Simulation summary

rhombohedral InAl$_3$As$_2$Sb$_2$ in R3m, No. 160, neutral Sb vacancy defect (site 2 of 2), 32 atoms per supercell, pure elements as reference | LDA (remark: doubtful: it includes the strain energy of another functional's geometry) | formation energy: 3.64 eV
monoclinic Na$_2$GeHfSe$_4$ in P2/m, No. 10, neutral Ge antisite on the Hf site, 32 atoms per supercell, pure elements as reference | r2SCAN | formation energy: 4.40 eV
Li2Cd2PSb in R3m, neutral Li-on-Cd antisite (next to 6 Li, 3 P and 1 Sb), 24-atom cell, from the pure elements | HSE06 (remark: doubtful: it includes the strain energy of another functional's geometry) | formation energy: -0.37 eV
tetragonal Zn$_3$Al in I4/mmm, No. 139, neutral Al vacancy defect, supercell size: 32 atoms, chemical potential limit: Zn-rich | HSE06 (remark: doubtful: it includes the strain energy of another functional's geometry) | formation energy: 0.47 eV
tetragonal Hf$_4$NiAl in P4/mcc, No. 124, neutral Ni antisite on the Al site, 24 atoms per supercell, pure elements as reference | r2SCAN | formation energy: 0.45 eV
hexagonal HfZr$_2$N$_3$ in P$\bar{6}$m2, No. 187, neutral N vacancy defect (site 3 of 3), 48 atoms per supercell, pure elements as reference | mBEEF (remark: doubtful: it includes the strain energy of another functional's geometry) | formation energy: 3.54 eV
Sc2TeS in R3m, neutral Te vacancy, 28-atom cell, from the pure elements | PBEsol | formation energy: 3.44 eV
tetragonal Pt$_7$ZnSi$_2$ in I4/mmm, No. 139, neutral Zn antisite on the Pt site (4-fold site), 30 atoms per supercell, pure elements as reference | PBEsol | formation energy: 1.20 eV
trigonal Sc$_6$RuP$_2$ in P31m, No. 157, neutral interstitial H atom, 27 atoms per supercell, pure elements as reference | optB88-vdW (remark: doubtful: it includes the strain energy of another functional's geometry) | formation energy: -0.71 eV
TiRuNiAl in F-43m, neutral Ti-on-Ni antisite, 32-atom cell, from the pure elements | PET-OMat-S (machine-learned potential) | formation energy: 0.79 eV
TiMo2TaS8 in P-6m2, neutral S-on-Mo antisite, 36-atom cell, from the pure elements | HSE06 (remark: doubtful: it includes the strain energy of another functional's geometry) | formation energy: 6.10 eV
Sn2PtSe6 in P-31m, neutral Se-on-Sn antisite, 27-atom cell, from the pure elements | r²SCAN+rVV10 | formation energy: 2.04 eV